Relaxed structures from a DFT study of an adatom of Zn on free-standing monolayer 2H-WS2

They can include metastable forms and reference structures, such as a clean host or a free molecule. Learned potentials proposed many of the starting structures, and made any amorphous part.

A slab (S72W36Zn, charge +2), relaxed in r2SCAN+rVV10:
109
Lattice="19.0199 0 0 -9.5099 16.4717 0 0 0 19" pbc="T T F"
S 3.178 1.832 7.241
S 6.344 1.831 7.231
S 9.512 1.831 7.225
S 12.679 1.832 7.232
S 15.846 1.834 7.242
S -1.589 4.573 7.241
S 1.589 4.573 7.24
S 4.759 4.575 7.23
S 7.927 4.575 7.223
S 11.094 4.576 7.224
S 14.262 4.576 7.231
S -3.172 7.322 7.227
S -0.001 7.318 7.23
S 3.171 7.321 7.225
S 6.341 7.318 7.222
S 9.51 7.317 7.223
S 12.678 7.319 7.225
S -4.756 10.065 7.229
S -1.586 10.067 7.226
S 1.585 10.067 7.225
S 4.755 10.065 7.226
S 7.925 10.061 7.231
S 11.094 10.061 7.232
S -6.343 12.808 7.244
S -3.173 12.813 7.233
S 0 12.812 7.226
S 3.173 12.814 7.231
S 6.344 12.809 7.241
S 9.511 12.803 7.242
S -4.754 15.56 7.243
S -1.583 15.557 7.229
S 1.586 15.558 7.228
S 4.757 15.562 7.242
S 0.002 1.839 7.251
S -7.915 15.55 7.252
S 7.918 15.552 7.251
W 0.002 0 8.784
W 3.187 0.013 8.816
W 6.35 0.001 8.798
W 9.512 0.003 8.791
W 12.673 0.002 8.797
W 15.836 0.014 8.816
W 7.93 2.747 8.79
W 11.092 2.748 8.791
W 1.607 2.752 8.813
W 4.768 2.751 8.801
W 14.255 2.752 8.802
W 17.417 2.752 8.815
W -3.176 5.497 8.796
W 0 5.494 8.8
W 3.176 5.497 8.794
W 6.345 5.491 8.789
W 9.51 5.489 8.788
W 12.675 5.492 8.791
W -1.587 8.238 8.79
W 1.586 8.237 8.789
W 4.757 8.234 8.787
W 7.925 8.229 8.789
W 11.093 8.229 8.791
W 14.261 8.234 8.79
W -3.17 10.979 8.792
W 0 10.981 8.789
W 3.169 10.98 8.79
W 6.337 10.972 8.795
W 9.509 10.966 8.802
W 12.682 10.972 8.798
W -4.753 13.724 8.804
W -1.583 13.726 8.793
W 1.584 13.727 8.791
W 4.754 13.725 8.801
W 7.93 13.705 8.814
W 11.091 13.704 8.816
S 3.196 1.844 10.368
S 6.356 1.833 10.359
S 9.511 1.832 10.355
S 12.667 1.833 10.359
S 15.827 1.845 10.369
S 0.004 1.867 10.364
S -1.594 4.6 10.364
S 1.596 4.599 10.363
S 4.765 4.587 10.357
S 7.928 4.577 10.354
S 11.091 4.577 10.354
S 14.255 4.587 10.359
S -3.173 7.329 10.355
S 0 7.33 10.356
S 3.173 7.328 10.353
S 6.34 7.318 10.353
S 9.509 7.315 10.354
S 12.677 7.319 10.355
S 7.919 10.05 10.358
S 11.098 10.05 10.359
S -4.75 10.059 10.357
S -1.583 10.067 10.354
S 1.584 10.067 10.353
S 4.749 10.059 10.354
S -6.325 12.79 10.366
S -3.162 12.807 10.359
S 0.001 12.809 10.355
S 3.164 12.807 10.357
S 6.325 12.79 10.364
S 9.509 12.782 10.369
S -7.893 15.537 10.365
S 7.896 15.536 10.364
S -4.729 15.553 10.366
S -1.575 15.555 10.357
S 1.579 15.556 10.356
S 4.732 15.553 10.365
Zn 0.001 0 11.778

A slab (S72W36Zn, charge +2), relaxed in r2SCAN+rVV10:
109
Lattice="19.0199 0 0 -9.5099 16.4717 0 0 0 19" pbc="T T F"
S 6.341 1.832 7.138
S 9.511 1.832 7.138
S 4.758 4.577 7.139
S 7.926 4.577 7.135
S 11.094 4.577 7.14
S -3.17 7.316 7.142
S 0.002 7.316 7.142
S 3.173 7.32 7.137
S 6.342 7.32 7.134
S 9.51 7.32 7.134
S 12.679 7.32 7.138
S -4.755 10.065 7.134
S -1.584 10.064 7.132
S 1.587 10.065 7.134
S 4.757 10.065 7.138
S 7.926 10.063 7.139
S 11.094 10.065 7.138
S -6.343 12.812 7.142
S -3.17 12.812 7.132
S 0.002 12.812 7.132
S 3.175 12.812 7.142
S -4.757 15.56 7.142
S -1.584 15.558 7.134
S 1.589 15.56 7.143
S 0.008 1.834 7.167
S 3.171 1.836 7.151
S 12.681 1.836 7.152
S 15.843 1.834 7.168
S -1.584 4.573 7.156
S 1.591 4.572 7.151
S 14.261 4.572 7.152
S 6.346 12.808 7.151
S 9.506 12.808 7.151
S 7.925 15.548 7.167
S -7.927 15.558 7.155
S 4.758 15.558 7.156
W 3.173 -0.002 8.714
W 6.344 0.002 8.7
W 9.508 0.002 8.701
W 4.763 2.748 8.707
W 7.926 2.748 8.7
W 11.089 2.748 8.708
W -1.584 2.751 8.724
W 1.61 2.759 8.725
W 14.242 2.759 8.726
W -3.168 5.493 8.715
W 0 5.493 8.714
W 3.177 5.495 8.707
W 6.343 5.492 8.7
W 9.508 5.492 8.7
W 12.675 5.495 8.708
W -4.757 8.238 8.7
W -1.584 8.238 8.7
W 1.589 8.237 8.7
W 4.758 8.234 8.699
W 7.926 8.233 8.7
W 11.094 8.235 8.7
W -6.339 10.978 8.7
W -3.169 10.981 8.695
W 0 10.981 8.695
W 3.171 10.978 8.7
W 6.34 10.973 8.707
W 9.512 10.974 8.707
W -7.922 13.726 8.714
W -4.752 13.725 8.7
W -1.584 13.726 8.695
W 1.584 13.725 8.7
W 4.753 13.726 8.715
W 7.926 13.699 8.725
W -9.504 16.469 8.724
W 3.169 16.47 8.715
W 6.335 16.468 8.725
S 0.003 1.831 10.28
S 3.196 1.831 10.275
S 6.349 1.829 10.265
S 9.502 1.829 10.266
S 12.656 1.831 10.276
S 15.849 1.831 10.28
S -1.584 4.595 10.283
S 1.599 4.596 10.275
S 4.765 4.581 10.268
S 7.926 4.577 10.264
S 11.087 4.581 10.269
S 14.253 4.597 10.276
S -3.171 7.332 10.267
S 0.003 7.332 10.267
S 3.174 7.328 10.265
S 6.342 7.32 10.264
S 9.51 7.32 10.264
S 12.677 7.329 10.266
S -4.751 10.068 10.262
S -1.584 10.07 10.261
S 1.583 10.067 10.262
S 4.751 10.059 10.265
S 7.926 10.055 10.268
S 11.101 10.059 10.265
S -6.33 12.804 10.267
S -3.166 12.809 10.261
S -0.003 12.809 10.261
S 3.162 12.804 10.267
S 6.329 12.789 10.275
S 9.523 12.79 10.275
S -7.908 15.547 10.283
S 4.739 15.546 10.283
S -4.743 15.552 10.267
S -1.584 15.553 10.262
S 1.575 15.552 10.268
S 7.926 15.554 10.279
Zn 17.437 0.913 11.868

A slab (S72W36Zn, charge +1, net moment 1 μB), relaxed in r2SCAN+rVV10:
109
Lattice="19.0199 0 0 -9.5099 16.4717 0 0 0 19" pbc="T T F"
S 0.001 1.833 7.095
S 3.174 1.831 7.084
S 6.341 1.831 7.075
S 9.511 1.831 7.07
S 12.681 1.831 7.075
S 15.849 1.832 7.083
S -1.587 4.572 7.083
S 1.588 4.571 7.083
S 4.756 4.574 7.075
S 7.926 4.575 7.069
S 11.095 4.575 7.069
S 14.264 4.575 7.075
S -3.171 7.32 7.072
S 0 7.317 7.075
S 3.171 7.319 7.072
S 6.341 7.319 7.07
S 9.51 7.319 7.07
S 12.679 7.32 7.07
S -4.757 10.066 7.073
S -1.586 10.066 7.071
S 1.586 10.066 7.071
S 4.757 10.066 7.072
S 7.926 10.064 7.075
S 11.094 10.064 7.076
S -6.344 12.811 7.083
S -3.174 12.813 7.075
S 0.001 12.812 7.071
S 3.175 12.814 7.075
S 6.345 12.811 7.083
S 9.51 12.807 7.084
S -7.922 15.554 7.095
S -4.757 15.56 7.083
S -1.585 15.557 7.073
S 1.587 15.558 7.072
S 4.759 15.56 7.082
S 7.923 15.555 7.094
W 0.001 0 8.643
W 6.345 0.001 8.64
W 9.511 0.001 8.634
W 12.677 0.002 8.639
W 4.762 2.748 8.644
W 7.928 2.746 8.635
W 11.094 2.747 8.634
W 14.259 2.749 8.643
W 0 5.49 8.643
W 3.174 5.493 8.64
W 6.343 5.491 8.635
W 9.51 5.49 8.633
W 12.677 5.491 8.635
W 15.846 5.493 8.64
W -1.586 8.236 8.635
W 1.586 8.236 8.635
W 4.756 8.235 8.635
W 7.925 8.232 8.635
W 11.094 8.232 8.635
W 14.263 8.235 8.635
W -3.17 10.98 8.636
W 0 10.981 8.633
W 3.171 10.981 8.635
W 6.34 10.976 8.64
W 9.51 10.972 8.644
W 12.68 10.976 8.641
W -4.756 13.726 8.644
W -1.584 13.727 8.635
W 1.586 13.727 8.635
W 4.757 13.727 8.643
W 3.18 0.01 8.653
W 15.842 0.01 8.652
W 1.6 2.748 8.653
W 17.422 2.749 8.653
W 7.929 13.713 8.653
W 11.091 13.712 8.653
S 0.001 1.849 10.212
S 3.188 1.839 10.215
S 6.35 1.832 10.203
S 9.511 1.831 10.198
S 12.672 1.832 10.202
S 15.834 1.84 10.214
S -1.591 4.588 10.208
S 1.591 4.588 10.208
S 4.762 4.582 10.203
S 7.928 4.576 10.198
S 11.093 4.576 10.197
S 14.258 4.582 10.202
S -3.172 7.325 10.2
S 0 7.325 10.2
S 3.172 7.325 10.199
S 6.341 7.319 10.198
S 9.51 7.317 10.198
S 12.679 7.32 10.198
S -4.752 10.062 10.2
S -1.584 10.067 10.197
S 1.585 10.067 10.197
S 4.752 10.062 10.199
S 7.922 10.056 10.203
S 11.097 10.056 10.203
S -6.332 12.799 10.208
S -3.166 12.809 10.201
S 0.001 12.81 10.197
S 3.167 12.809 10.2
S 6.333 12.799 10.208
S 9.51 12.791 10.215
S -7.909 15.546 10.213
S 7.909 15.547 10.213
S -4.741 15.555 10.208
S -1.579 15.556 10.2
S 1.582 15.556 10.199
S 4.743 15.556 10.207
Zn 0 0 11.931

A slab (S72W36Zn, charge +1, net moment 1 μB), relaxed in r2SCAN+rVV10:
109
Lattice="19.0199 0 0 -9.5099 16.4717 0 0 0 19" pbc="T T F"
S 0.005 1.833 7.041
S 3.173 1.833 7.031
S 6.341 1.831 7.027
S 9.51 1.831 7.027
S 12.679 1.834 7.031
S 15.846 1.833 7.041
S -1.585 4.575 7.035
S 1.589 4.575 7.032
S 4.757 4.576 7.028
S 7.925 4.576 7.026
S 11.093 4.576 7.028
S 14.261 4.575 7.032
S -3.171 7.319 7.03
S 0.001 7.319 7.03
S 3.171 7.321 7.027
S 6.34 7.32 7.026
S 9.509 7.319 7.026
S 12.678 7.321 7.027
S -4.755 10.065 7.027
S -1.585 10.065 7.027
S 1.586 10.066 7.027
S 4.755 10.065 7.027
S 7.925 10.063 7.027
S 11.094 10.064 7.027
S -6.341 12.811 7.03
S -3.17 12.811 7.027
S 0.001 12.812 7.027
S 3.172 12.812 7.03
S 6.343 12.808 7.031
S 9.509 12.807 7.031
S -7.924 15.556 7.034
S -4.756 15.558 7.03
S -1.584 15.557 7.027
S 1.587 15.558 7.03
S 4.757 15.557 7.035
S 7.926 15.551 7.041
W 3.171 0.001 8.596
W 6.341 0.001 8.591
W 9.509 0.001 8.591
W 12.68 0.002 8.596
W 4.76 2.747 8.593
W 7.925 2.747 8.59
W 11.091 2.747 8.593
W -1.584 2.751 8.6
W 1.601 2.754 8.599
W 14.25 2.754 8.598
W 0.002 5.491 8.596
W 3.174 5.494 8.593
W 6.342 5.491 8.59
W 9.508 5.491 8.59
W 12.676 5.493 8.593
W 15.848 5.491 8.596
W -1.585 8.236 8.592
W 1.587 8.236 8.591
W 4.757 8.235 8.59
W 7.925 8.233 8.59
W 11.093 8.234 8.59
W 14.263 8.236 8.591
W -3.17 10.981 8.59
W 0.001 10.981 8.59
W 3.171 10.98 8.591
W 6.34 10.976 8.593
W 9.51 10.975 8.593
W 12.679 10.979 8.591
W -7.925 13.724 8.596
W -4.755 13.726 8.592
W -1.585 13.726 8.59
W 1.586 13.726 8.592
W 4.757 13.725 8.596
W 7.926 13.709 8.598
W -9.504 16.468 8.599
W 6.336 16.469 8.599
S 0.003 1.831 10.159
S 3.184 1.832 10.159
S 6.345 1.83 10.155
S 9.506 1.83 10.155
S 12.667 1.832 10.159
S 15.849 1.831 10.159
S -1.585 4.586 10.163
S 1.593 4.586 10.159
S 4.76 4.578 10.156
S 7.925 4.576 10.154
S 11.09 4.578 10.156
S 14.257 4.586 10.159
S -3.172 7.324 10.155
S 0.001 7.325 10.155
S 3.173 7.324 10.155
S 6.341 7.32 10.154
S 9.509 7.319 10.154
S 12.677 7.324 10.155
S -4.755 10.066 10.154
S -1.585 10.067 10.154
S 1.585 10.066 10.154
S 4.754 10.062 10.154
S 7.925 10.06 10.156
S 11.096 10.061 10.155
S -6.337 12.807 10.155
S -3.169 12.811 10.154
S 0 12.811 10.154
S 3.168 12.808 10.155
S 6.336 12.799 10.159
S 9.515 12.798 10.159
S -7.916 15.55 10.163
S -4.751 15.555 10.155
S -1.584 15.556 10.154
S 1.582 15.556 10.155
S 4.748 15.552 10.162
S 7.926 15.554 10.158
Zn 17.439 0.908 11.974

A slab (S72W36Zn, charge +1, net moment 1 μB), relaxed in HSE06:
109
Lattice="18.9535 0 0 -9.4768 16.4142 0 0 0 19" pbc="T T F"
S 0 1.828 7.046
S 3.162 1.825 7.037
S 6.318 1.825 7.029
S 9.477 1.824 7.025
S 12.635 1.825 7.029
S 15.792 1.825 7.037
S -1.581 4.556 7.036
S 1.582 4.556 7.036
S 4.739 4.56 7.029
S 7.898 4.56 7.024
S 11.056 4.56 7.024
S 14.214 4.56 7.029
S -3.159 7.295 7.027
S 0 7.292 7.029
S 3.159 7.295 7.027
S 6.318 7.295 7.025
S 9.477 7.295 7.024
S 12.635 7.295 7.025
S -4.739 10.031 7.027
S -1.58 10.031 7.026
S 1.58 10.031 7.026
S 4.739 10.031 7.027
S 7.898 10.03 7.029
S 11.056 10.03 7.029
S -6.321 12.766 7.036
S -3.162 12.768 7.029
S 0 12.767 7.026
S 3.162 12.768 7.029
S 6.322 12.766 7.036
S 9.477 12.764 7.037
S -7.893 15.5 7.046
S -4.74 15.506 7.036
S -1.58 15.503 7.027
S 1.58 15.503 7.027
S 4.74 15.506 7.036
S 7.894 15.5 7.045
W 0 0 8.589
W 3.168 0.009 8.601
W 6.322 0.001 8.589
W 9.477 0.001 8.585
W 12.632 0.001 8.589
W 15.786 0.009 8.6
W 1.592 2.739 8.601
W 4.744 2.739 8.592
W 7.899 2.737 8.585
W 11.054 2.737 8.585
W 14.209 2.739 8.592
W 17.362 2.739 8.6
W -3.162 5.474 8.589
W 0 5.471 8.592
W 3.162 5.474 8.589
W 6.32 5.472 8.585
W 9.477 5.471 8.583
W 12.633 5.472 8.584
W -4.739 8.206 8.585
W -1.58 8.207 8.585
W 1.58 8.207 8.585
W 4.74 8.207 8.585
W 7.898 8.205 8.585
W 11.056 8.205 8.585
W -6.317 10.939 8.589
W -3.159 10.942 8.586
W 0 10.943 8.584
W 3.159 10.942 8.585
W 6.317 10.939 8.589
W 9.477 10.936 8.592
W -4.739 13.679 8.593
W -1.579 13.679 8.586
W 1.579 13.679 8.586
W 4.739 13.679 8.593
W 7.901 13.666 8.601
W 11.053 13.666 8.601
S 6.326 1.826 10.147
S 9.477 1.825 10.143
S 12.627 1.826 10.147
S 4.745 4.566 10.147
S 7.9 4.561 10.143
S 11.054 4.561 10.143
S 14.209 4.566 10.147
S -3.161 7.299 10.145
S 0 7.299 10.146
S 3.161 7.299 10.145
S 6.319 7.295 10.143
S 9.477 7.293 10.143
S 12.635 7.295 10.143
S -4.736 10.027 10.145
S -1.579 10.031 10.143
S 1.579 10.031 10.143
S 4.736 10.028 10.145
S 7.895 10.023 10.147
S 11.059 10.022 10.147
S -3.155 12.765 10.146
S 0 12.766 10.143
S 3.156 12.765 10.146
S -1.575 15.502 10.145
S 1.575 15.502 10.145
S 0 1.836 10.153
S 3.175 1.833 10.157
S 15.778 1.833 10.157
S -1.585 4.571 10.152
S 1.585 4.571 10.152
S 9.477 12.748 10.157
S -6.31 12.756 10.152
S 6.311 12.756 10.152
S -7.886 15.496 10.153
S -4.725 15.501 10.152
S 4.725 15.501 10.152
S 7.886 15.496 10.153
Zn 0.001 0.001 11.976

A slab (S72W36Zn, charge +1, net moment 1 μB), relaxed in HSE06:
109
Lattice="18.9535 0 0 -9.4768 16.4142 0 0 0 19" pbc="T T F"
S 0.005 1.826 7
S 3.16 1.827 6.988
S 6.318 1.825 6.981
S 9.477 1.825 6.981
S 12.636 1.827 6.989
S 15.791 1.826 7
S -1.579 4.559 6.991
S 1.583 4.558 6.989
S 4.74 4.56 6.982
S 7.898 4.56 6.979
S 11.056 4.56 6.982
S 14.212 4.558 6.988
S -3.16 7.293 6.984
S 0.001 7.292 6.984
S 3.16 7.295 6.981
S 6.319 7.295 6.979
S 9.476 7.294 6.979
S 12.635 7.295 6.981
S -4.739 10.03 6.98
S -1.579 10.03 6.979
S 1.581 10.03 6.98
S 4.74 10.03 6.981
S 7.897 10.03 6.982
S 11.055 10.03 6.981
S -6.32 12.766 6.984
S -3.159 12.767 6.979
S 0.002 12.767 6.979
S 3.162 12.768 6.984
S 6.322 12.764 6.988
S 9.475 12.764 6.989
S -7.898 15.502 6.992
S -4.74 15.504 6.984
S -1.579 15.503 6.98
S 1.582 15.504 6.984
S 4.74 15.503 6.991
S 7.899 15.497 7
W 3.161 0.001 8.548
W 6.319 0.001 8.54
W 9.476 0.001 8.54
W 12.635 0.001 8.547
W 4.743 2.737 8.544
W 7.898 2.737 8.539
W 11.052 2.737 8.544
W -3.161 5.472 8.547
W 0.002 5.472 8.547
W 3.163 5.474 8.543
W 6.32 5.472 8.539
W 9.476 5.472 8.539
W 12.632 5.474 8.544
W -4.74 8.207 8.54
W -1.579 8.207 8.54
W 1.581 8.207 8.54
W 4.74 8.206 8.539
W 7.898 8.205 8.539
W 11.055 8.206 8.539
W -6.318 10.941 8.54
W -3.159 10.943 8.538
W 0.001 10.943 8.538
W 3.16 10.941 8.54
W 6.318 10.938 8.543
W 9.478 10.938 8.543
W -7.896 13.676 8.548
W -4.738 13.678 8.54
W -1.579 13.679 8.538
W 1.58 13.678 8.54
W 4.739 13.677 8.547
W -1.578 2.741 8.553
W 1.594 2.743 8.553
W 14.203 2.744 8.553
W 7.898 13.663 8.553
W -9.471 16.411 8.553
W 6.314 16.411 8.553
S 0.001 1.824 10.107
S 3.174 1.825 10.107
S 6.323 1.824 10.1
S 9.473 1.823 10.1
S 12.622 1.825 10.106
S 15.796 1.824 10.107
S -1.579 4.572 10.109
S 1.588 4.571 10.106
S 4.744 4.562 10.101
S 7.898 4.56 10.098
S 11.051 4.562 10.101
S 14.207 4.572 10.106
S -3.16 7.301 10.1
S 0.002 7.301 10.1
S 3.162 7.299 10.099
S 6.319 7.294 10.098
S 9.476 7.294 10.098
S 12.633 7.299 10.1
S -4.737 10.031 10.098
S -1.579 10.032 10.097
S 1.579 10.031 10.097
S 4.736 10.027 10.099
S 7.897 10.024 10.101
S 11.059 10.026 10.1
S -6.313 12.762 10.101
S -3.157 12.766 10.097
S -0.001 12.766 10.097
S 3.155 12.763 10.1
S 6.312 12.753 10.106
S 9.484 12.753 10.106
S -7.886 15.496 10.109
S -4.732 15.501 10.1
S -1.579 15.501 10.098
S 1.575 15.501 10.101
S 4.729 15.496 10.109
S 7.898 15.502 10.107
Zn 17.374 0.913 12.021

A slab (S72W36Zn, charge -1, net moment 1 μB), relaxed in r2SCAN+rVV10:
109
Lattice="19.0199 0 0 -9.5099 16.4717 0 0 0 19" pbc="T T F"
S 0.001 1.827 6.548
S 3.172 1.828 6.544
S 6.342 1.83 6.543
S 9.511 1.829 6.542
S 12.682 1.829 6.543
S 15.852 1.829 6.544
S -1.583 4.573 6.544
S 1.588 4.574 6.544
S 4.756 4.574 6.543
S 7.927 4.574 6.542
S 11.097 4.575 6.542
S 14.266 4.575 6.543
S -3.168 7.32 6.543
S 0.001 7.319 6.543
S 3.172 7.319 6.543
S 6.342 7.32 6.542
S 9.511 7.32 6.542
S 12.682 7.319 6.542
S -4.754 10.065 6.543
S -1.583 10.064 6.542
S 1.587 10.065 6.542
S 4.756 10.065 6.543
S 7.927 10.064 6.543
S 11.097 10.065 6.543
S -6.339 12.81 6.544
S -3.168 12.811 6.543
S 0.001 12.811 6.542
S 3.172 12.81 6.543
S 6.343 12.811 6.544
S 9.511 12.81 6.544
S -7.925 15.557 6.548
S -4.755 15.557 6.544
S -1.584 15.555 6.543
S 1.587 15.556 6.543
S 4.757 15.557 6.544
S 7.929 15.556 6.547
W 0.002 -0.001 8.111
W 3.173 0 8.104
W 6.342 -0.001 8.103
W 9.512 -0.001 8.102
W 12.681 -0.001 8.103
W 15.851 0 8.104
W -1.585 2.744 8.104
W 1.588 2.744 8.104
W 4.757 2.745 8.103
W 7.927 2.744 8.102
W 11.096 2.744 8.102
W 14.266 2.745 8.103
W -3.169 5.49 8.103
W 0.002 5.489 8.103
W 3.172 5.49 8.103
W 6.342 5.49 8.102
W 9.512 5.489 8.102
W 12.681 5.49 8.102
W -4.753 8.235 8.102
W -1.583 8.235 8.102
W 1.587 8.235 8.102
W 4.757 8.235 8.102
W 7.927 8.234 8.102
W 11.097 8.234 8.102
W -6.338 10.98 8.103
W -3.168 10.98 8.103
W 0.002 10.98 8.102
W 3.172 10.98 8.102
W 6.342 10.98 8.103
W 9.512 10.979 8.103
W -7.924 13.724 8.104
W -4.754 13.726 8.104
W -1.583 13.725 8.103
W 1.587 13.725 8.102
W 4.757 13.725 8.103
W 7.927 13.724 8.104
S 0.001 1.834 9.666
S 3.174 1.83 9.666
S 6.343 1.83 9.663
S 9.511 1.829 9.662
S 12.681 1.829 9.663
S 15.85 1.831 9.666
S -1.584 4.575 9.664
S 1.588 4.576 9.664
S 4.757 4.575 9.663
S 7.927 4.574 9.662
S 11.097 4.575 9.662
S 14.265 4.575 9.663
S -3.168 7.32 9.663
S 0.001 7.32 9.663
S 3.172 7.319 9.663
S 6.342 7.32 9.662
S 9.511 7.32 9.662
S 12.682 7.319 9.662
S -4.754 10.065 9.663
S -1.583 10.064 9.662
S 1.587 10.065 9.662
S 4.756 10.065 9.663
S 7.927 10.063 9.663
S 11.097 10.064 9.663
S -6.338 12.808 9.664
S -3.168 12.81 9.663
S 0.001 12.81 9.662
S 3.172 12.809 9.663
S 6.342 12.809 9.664
S 9.511 12.808 9.666
S -7.919 15.553 9.666
S -4.753 15.556 9.664
S -1.583 15.555 9.663
S 1.587 15.556 9.663
S 4.755 15.556 9.664
S 7.922 15.552 9.666
Zn -0.002 0.005 12.458

A slab (S72W36Zn, charge -1, net moment 1 μB), relaxed in r2SCAN+rVV10:
109
Lattice="19.0199 0 0 -9.5099 16.4717 0 0 0 19" pbc="T T F"
S 0 1.826 6.546
S 3.17 1.83 6.543
S 6.339 1.83 6.541
S 9.51 1.829 6.541
S 12.68 1.83 6.541
S 15.849 1.83 6.542
S -1.585 4.574 6.542
S 1.584 4.574 6.542
S 4.755 4.574 6.541
S 7.925 4.575 6.541
S 11.094 4.575 6.54
S 14.264 4.574 6.541
S -3.171 7.32 6.541
S 0 7.319 6.541
S 3.17 7.32 6.541
S 6.339 7.32 6.54
S 9.51 7.319 6.54
S 12.68 7.32 6.54
S -4.755 10.065 6.541
S -1.585 10.066 6.54
S 1.584 10.066 6.54
S 4.755 10.065 6.541
S 7.926 10.066 6.541
S 11.094 10.066 6.541
S -6.341 12.811 6.542
S -3.171 12.812 6.541
S 0 12.81 6.54
S 3.171 12.811 6.541
S 6.34 12.812 6.542
S 9.51 12.81 6.542
S -7.928 15.558 6.546
S -4.756 15.556 6.542
S -1.585 15.557 6.541
S 1.584 15.557 6.541
S 4.755 15.556 6.542
S 7.927 15.558 6.546
W 0 -0.001 8.109
W 3.17 0.001 8.103
W 6.34 0 8.101
W 9.51 0 8.101
W 12.679 0 8.101
W 15.849 0.001 8.103
W 1.586 2.745 8.103
W 4.755 2.745 8.102
W 7.925 2.745 8.101
W 11.094 2.745 8.101
W 14.264 2.745 8.102
W 17.433 2.745 8.102
W -3.171 5.49 8.101
W 0 5.49 8.102
W 3.17 5.49 8.101
W 6.34 5.49 8.101
W 9.51 5.49 8.1
W 12.68 5.49 8.101
W -4.755 8.235 8.1
W -1.585 8.235 8.1
W 1.585 8.235 8.1
W 4.755 8.235 8.101
W 7.925 8.235 8.101
W 11.095 8.235 8.101
W -6.34 10.98 8.101
W -3.17 10.981 8.1
W 0 10.981 8.1
W 3.17 10.981 8.101
W 6.34 10.98 8.101
W 9.51 10.979 8.102
W -4.755 13.726 8.102
W -1.585 13.726 8.101
W 1.585 13.726 8.101
W 4.755 13.726 8.102
W 7.926 13.724 8.103
W 11.094 13.724 8.102
S 0 1.833 9.664
S 3.172 1.831 9.664
S 6.34 1.83 9.661
S 9.51 1.829 9.661
S 12.679 1.83 9.661
S 15.847 1.831 9.664
S -1.585 4.576 9.662
S 1.585 4.576 9.662
S 4.756 4.575 9.661
S 7.926 4.575 9.66
S 11.094 4.575 9.66
S 14.264 4.575 9.661
S -3.171 7.321 9.661
S 0 7.32 9.661
S 3.171 7.321 9.661
S 6.339 7.32 9.661
S 9.51 7.319 9.66
S 12.68 7.32 9.66
S -4.755 10.064 9.661
S -1.584 10.066 9.66
S 1.584 10.066 9.66
S 4.755 10.064 9.661
S 7.925 10.065 9.661
S 11.094 10.065 9.661
S -6.339 12.81 9.662
S -3.171 12.811 9.661
S 0 12.81 9.66
S 3.17 12.811 9.661
S 6.339 12.81 9.662
S 9.51 12.807 9.664
S -7.922 15.554 9.664
S -4.754 15.555 9.662
S -1.584 15.556 9.661
S 1.584 15.556 9.661
S 4.753 15.555 9.662
S 7.921 15.554 9.665
Zn 0.004 0.002 12.46

A slab (S72W36Zn, charge -2), relaxed in r2SCAN+rVV10:
109
Lattice="19.0199 0 0 -9.5099 16.4717 0 0 0 19" pbc="T T F"
S -0.008 1.823 6.59
S 3.162 1.825 6.585
S 6.331 1.825 6.583
S 9.502 1.825 6.582
S 12.672 1.825 6.583
S 15.842 1.825 6.585
S -1.593 4.569 6.585
S 1.577 4.569 6.585
S 4.747 4.57 6.583
S 7.917 4.57 6.582
S 11.087 4.57 6.582
S 14.257 4.57 6.583
S -3.178 7.315 6.582
S -0.008 7.315 6.583
S 3.162 7.315 6.582
S 6.332 7.316 6.582
S 9.502 7.316 6.582
S 12.672 7.316 6.582
S -4.763 10.061 6.582
S -1.593 10.061 6.582
S 1.577 10.061 6.582
S 4.747 10.061 6.582
S 7.917 10.061 6.583
S 11.086 10.061 6.583
S -6.35 12.807 6.585
S -3.179 12.807 6.583
S -0.008 12.807 6.582
S 3.163 12.807 6.583
S 6.333 12.807 6.585
S 9.502 12.807 6.585
S -7.935 15.553 6.59
S -4.765 15.553 6.585
S -1.594 15.552 6.582
S 1.577 15.552 6.582
S 4.748 15.553 6.585
S 7.919 15.553 6.59
W 1.58 2.74 8.144
W 4.748 2.741 8.141
W 7.917 2.74 8.139
W 11.086 2.74 8.139
W 14.256 2.741 8.141
W 17.424 2.74 8.144
W -0.008 5.485 8.142
W 3.162 5.486 8.141
W 6.332 5.486 8.139
W 9.502 5.486 8.139
W 12.671 5.486 8.139
W 15.841 5.486 8.141
W -1.593 8.231 8.14
W 1.577 8.231 8.14
W 4.747 8.231 8.139
W 7.917 8.23 8.139
W 11.087 8.23 8.139
W 14.256 8.231 8.139
W -3.178 10.976 8.14
W -0.008 10.976 8.139
W 3.162 10.976 8.14
W 6.332 10.976 8.141
W 9.502 10.975 8.141
W 12.672 10.976 8.141
W -4.763 13.722 8.142
W -1.593 13.721 8.14
W 1.577 13.721 8.14
W 4.747 13.722 8.142
W 7.918 13.719 8.144
W 11.085 13.719 8.144
W -6.347 16.469 8.144
W -3.178 16.467 8.141
W -0.008 16.467 8.139
W 3.161 16.467 8.141
W 6.33 16.469 8.144
W 9.502 16.467 8.15
S -0.008 1.831 9.703
S 3.165 1.827 9.702
S 6.333 1.826 9.698
S 9.502 1.825 9.697
S 12.67 1.826 9.698
S 15.839 1.827 9.702
S -1.594 4.572 9.7
S 1.578 4.572 9.7
S 4.748 4.572 9.698
S 7.917 4.571 9.697
S 11.086 4.571 9.697
S 14.255 4.572 9.698
S -3.178 7.317 9.697
S -0.008 7.316 9.697
S 3.162 7.317 9.697
S 6.332 7.316 9.697
S 9.502 7.315 9.697
S 12.672 7.316 9.697
S -4.763 10.061 9.697
S -1.593 10.061 9.697
S 1.577 10.061 9.697
S 4.746 10.061 9.697
S 7.917 10.059 9.698
S 11.087 10.059 9.698
S -6.347 12.805 9.7
S -3.177 12.806 9.697
S -0.008 12.806 9.697
S 3.161 12.806 9.697
S 6.331 12.805 9.7
S 9.502 12.803 9.702
S -7.928 15.549 9.703
S 7.912 15.549 9.703
S -4.761 15.552 9.7
S -1.592 15.551 9.697
S 1.576 15.551 9.697
S 4.745 15.552 9.699
Zn 9.503 16.467 12.418
